{"formula": "Cu3AsSe4", "sg": "I-42m", "xc": "BEEF-vdW", "near-Fermi-level density of states (DOS, window half-width ≈ 0.4 eV) [states/eV per atom]": 0.482}
{"formula": "HfZrCN", "sg": "I-4m2", "case": "substitutional boron impurity at the carbon site, 1 in 8", "xc": "AM05", "near-Fermi-level density of states (DOS, window half-width ≈ 0.4 eV) [states/eV per atom]": 0.245}
{"formula": "ordered ScTe0.5Se0.5", "sg": "P63/mmc", "case": "substitutional iodine impurity at the tellurium site, 1 in 8", "xc": "r²SCAN", "near-Fermi-level density of states (DOS, window half-width ≈ 0.4 eV) [states/eV per atom]": 0.496}
{"formula": "Si5C", "sg": "P2/m", "case": "Sb substituting for Si (site 3 of 5), 1 in 20", "xc": "r²SCAN+SOC", "near-Fermi-level density of states (DOS, window half-width ≈ 0.4 eV) [states/eV per atom]": 0.101}
{"formula": "Pd5Sn", "sg": "R32", "xc": "r²SCAN", "near-Fermi-level density of states (DOS, window half-width ≈ 0.4 eV) [states/eV per atom]": 0.676}
{"formula": "Ag4AuSnBi2", "sg": "P-4m2", "xc": "PBEsol", "near-Fermi-level density of states (DOS, window half-width ≈ 0.4 eV) [states/eV per atom]": 0.353}
{"formula": "MgRh2Al", "sg": "P4/mmm", "xc": "r²SCAN", "near-Fermi-level density of states (DOS, window half-width ≈ 0.4 eV) [states/eV per atom]": 0.290}
{"formula": "Ni2GaS3", "sg": "Cc", "xc": "vdW-DF3-opt2", "near-Fermi-level density of states (DOS, window half-width ≈ 0.4 eV) [states/eV per atom]": 0.791}
{"formula": "ScCoNiGa", "sg": "F-43m", "case": "neutral antisite scandium on the gallium sublattice, 32-atom cell", "xc": "HSE06", "near-Fermi-level density of states (DOS, window half-width ≈ 0.4 eV) [states/eV per atom]": 0.257, "DOS spin polarization near EF [%]": 52.32, "M_tot per cell [μ_B]": 8.039, "largest local magnetic moment (spin contribution) [μ_B]": 1.527}
{"formula": "Sr2PtPd3Ga4", "sg": "P-4m2", "xc": "r²SCAN", "near-Fermi-level density of states (DOS, window half-width ≈ 0.4 eV) [states/eV per atom]": 0.478}
{"formula": "V5Se4", "sg": "I4/m", "case": "substitutional silicon impurity at the vanadium site (12-fold site), 20% Si", "xc": "HSE06", "near-Fermi-level density of states (DOS, window half-width ≈ 0.4 eV) [states/eV per atom]": 0.391}
{"formula": "TaNb2WP4", "sg": "Pmm2", "xc": "AM05", "remark": "doubtful: the average over energy may be far from the value at the Fermi level itself, and can even change the other way", "near-Fermi-level density of states (DOS, window half-width ≈ 0.4 eV) [states/eV per atom]": 0.332}
{"formula": "V6MnCo", "sg": "P4/mmm", "case": "Ni substituting for Co, 1 in 4", "xc": "PBEsol", "near-Fermi-level density of states (DOS, window half-width ≈ 0.4 eV) [states/eV per atom]": 0.892}
{"formula": "La4Pd2Sn5", "sg": "C2/m", "xc": "vdW-DF-C09", "near-Fermi-level density of states (DOS, window half-width ≈ 0.4 eV) [states/eV per atom]": 0.535}
{"formula": "Sc2WBiO8", "sg": "Cmmm", "case": "substitutional sulfur impurity at the oxygen site (next to 2 Sc and 1 W), 1 in 16", "xc": "PBEsol+D3(BJ)-ATM", "near-Fermi-level density of states (DOS, window half-width ≈ 0.4 eV) [states/eV per atom]": 0.254}
{"formula": "TiMoSi3C5", "sg": "P3m1", "xc": "BEEF-vdW", "near-Fermi-level density of states (DOS, window half-width ≈ 0.4 eV) [states/eV per atom]": 0.342}